DFT results

compound; case; theory; remark; result
hydroxylated monoclinic HfO2(-111) slab with a terminal OH density of 2.3 nm⁻² and a bridging OH density of 2.3 nm⁻²; "tetrakis(dimethylamido)hafnium adsorbed on a full inhibitor layer of aniline (bound by aniline + OH* → C6H6N* + H2O; 4.6 per nm²), 1.31 nm² surface unit cell, gas-phase pressure of 10 Pa"; transition-state theory on r2SCAN+rVV10; "not checked against measurements; with estimated vibrations"; log10 θ_eq of the intact molecule at 250 °C, neglecting reactions -9.9
clean TiN(100) surface; "reaction [C6H6N]* + Ru(chd)(CO)3 → [C6H6N]Ru(chd)(CO)2* + CO (Ru(chd)(CO)3 = tricarbonyl(1,3-cyclohexadiene)ruthenium) at a full inhibitor layer of aniline (bound by aniline → C6H6N* + ½ H2; 4.5 per nm²), less one molecule per cell,, 1.78 nm² surface unit cell, gas-phase pressure of 10 Pa"; transition-state theory on r2SCAN+rVV10; "not checked against measurements; a spectator ligand has slipped on or left its metal; an unconfirmed saddle; with estimated vibrations"; "log10 of the pre-exponential factor for the reaction from the adsorbed state in s⁻¹ at 250 °C 12.3; log10 of the first-order rate constant for reaction of the adsorbed species, in s⁻¹, at 250 °C -9.2"
dried amorphous SiO2, with strained, exposed Si and 1.4 free OH per nm²; reaction O-H* + Hf(MeCp)2Me(OMe) → O-Hf(MeCp)2(OMe)* + CH4 (Hf(MeCp)2Me(OMe) = methoxo(methyl)bis(methylcyclopentadienyl)hafnium), 1.45 nm² cell; optB88-vdW//r2SCAN+rVV10; "not checked against measurements; one patch of a glass that a learned potential made; the slab has a lower form"; "energy change of reaction from isolated reactants to adsorbed products -2.94 eV; ΔE_rxn (separated reactants → separated products) -2.75 eV; ΔE_r for non-interacting reactants going to non-interacting products, with the surface annealed -2.94 eV; gaseous product desorption energy 0.19 eV"
bare Ru(0001) surface; "(cyclopentadienyl)tris(dimethylamido)hafnium adsorbed on a full inhibitor layer of octylphosphonic acid (bound by OctPO3H2 → PC8H18O3* + ½ H2; 5.7 per nm²), less one molecule per cell,, cell footprint 1.57 nm²"; transition-state theory on rev-vdW-DF2//r2SCAN+rVV10; "not checked against measurements; the reference layer relaxed to a lower form; with estimated vibrations"; log10 of the rate constant for non-dissociative desorption in s⁻¹ at 150 °C 12.6
bare Cu(111) surface; full inhibitor layer of CF3C2H4SH (bound by CF3C2H4SH → C3H4SF3* + ½ H2), grafting density 6.1 molecules/nm², 1.48 nm² simulation cell; RPBE//r2SCAN+rVV10; r2SCAN+rVV10 missed its lab check on layers' densities and losses; mean reaction energy, ΔE_rxn, per molecule 0.31 eV
tungsten (110) surface with an ordered (2×1) oxygen adlayer in three-fold hollows at half-monolayer coverage; "tricarbonyl(trimethylenemethane)ruthenium adsorbed on a full inhibitor layer of aniline (bound by aniline → C6H6N* + ½ H2; 3.5 per nm²), cell footprint 1.70 nm²"; optB88-vdW//r2SCAN+rVV10; not checked against measurements; ΔE_ads for the molecularly adsorbed state (negative = stable) -0.55 eV